Simulation summary

## amorphous InGaZnO4, O atom (bonded to 3 In and 1 Zn; 2.93 Å from the defect) at interstitial H (charge -1; as a hydroxyl; nearest metals Zn at 2.6 Å, Ga at 2.7 Å, In at 2.7 Å, Zn at 2.8 Å and Ga at 2.8 Å)
r²SCAN results
remark: not checked against measurements; a learned potential made the glass; metals trap two of the electrons, and in HSE06 such forms are almost never as stable as charge +1; without the cell's charged background, about 0.2 eV higher per unit of positive charge; with the core hole its sign may differ
O 1s XPS binding energy shift (initial-state approximation) referenced to the mean of all O sites in the defect-free film: 0.14 eV
initial-state O 1s core-level binding energy shift relative to the same atom in the defect-free structure: 0.06 eV